4H-SiC in P63mc, O on C's site next to interstitial H, on the quasi-cubic site of C, net spin 0 μB at charge +1 and 1 μB at charge 0, in a metastable form at charge +1
functional: HISS
remark: the carrier changes its orbital on the way; such barriers missed their lab check, and real ones can be far lower
Marcus capture barrier (electron capture at charge +1): 0.00 eV

elemental silicon-I, substitutional Cd, total magnetization (μB): 3 for q = +1, 2 for q = 0
functional: HSE06
remark: the spin is unsure; such barriers missed their lab check, and real ones can be far lower
Marcus capture barrier (electron capture at charge +1): 1.38 eV
Marcus capture barrier (hole capture at charge 0): 0.01 eV

2H-aluminium nitride, substitutional Na on the Al site, total magnetization (μB): 1 for q = -1, 0 for q = -2
functional: HSE06
remark: the carrier changes its orbital on the way; such barriers missed their lab check, and real ones can be far lower
Marcus capture barrier (hole capture at charge -2): 0.43 eV

zinc-blende GaAs in F-43m, As on Ga's site next to a vacancy of Ga, net spin 2 μB at charge +1 and 1 μB at charge 0
functional: r2SCAN
remark: the same atoms are lower as another defect; the spin is unsure; depends on the cell's size; such barriers missed their lab check, and real ones can be far lower
Marcus capture barrier (electron capture at charge +1): 2.47 eV
classical capture barrier from the configuration-coordinate curves (hole capture at charge 0): 0.02 eV
Marcus capture barrier (hole capture at charge 0): 0.02 eV

monoclinic HfO2 in P21/c, F on O's site next to Ti on Hf's site, on the O site with 3 Hf neighbours at a mean 2.08 Å, net spin 1 μB at charge 0 and 2 μB at charge -1
functional: HISS
remark: such barriers missed their lab check, and real ones can be far lower
Marcus capture barrier (electron capture at charge 0): 0.00 eV

α-quartz silicon(IV) oxide, complex of substitutional N on the O site and a H interstitial, μ_tot(q = -1) = 1 μB, μ_tot(q = -2) = 0 μB, q = -2 in a metastable atomic configuration
functional: HISS
remark: one charge is never the lowest (negative U); the pair isn't bound at some charges; the carrier changes its orbital on the way; one vibration describes it poorly; from an extrapolated curve; such barriers missed their lab check, and real ones can be far lower
Marcus capture barrier (electron capture at charge -1): 0.15 eV
Marcus capture barrier (hole capture at charge -2): 0.93 eV